DFT results

An O atom (bonded to 4 In; 3.49 Å from the defect) at interstitial H (charge -1; as H on metal; nearest metals In at 1.8 Å, In at 2.1 Å, Ga at 2.7 Å, Ga at 2.8 Å and In at 3.2 Å) in amorphous oxide with a metal composition of In:Ga:Zn = 2:3:1 was studied in HSE06 on r2SCAN geometries (remark: such values missed their lab check; a learned potential made the glass; the structure isn't a minimum in HSE06; usually not the lowest form at this charge; includes a lasting rearrangement of the glass; the sign means little, as η is near 1), where its quadrupole coupling C_Q of ¹⁷O equals 1.94 MHz.

An O atom (bonded to 4 Zn; 2.91 Å from the defect) at an O vacancy holding one H (charge -1; as H on metal; the missing O was bonded to 2 In and 1 Zn; nearest metals Zn at 1.9 Å, In at 2.1 Å, In at 2.2 Å, Zn at 2.6 Å and Zn at 2.9 Å) in amorphous In-Zn oxide (In:Zn = 1:3) was studied in LAK on r2SCAN geometries (remark: such values missed their lab check; a learned potential made the glass; it may ionize in a larger cell; metals trap two of the electrons, and in HSE06 such forms are almost never as stable as charge +1), where its quadrupole coupling C_Q of ¹⁷O equals -2.68 MHz.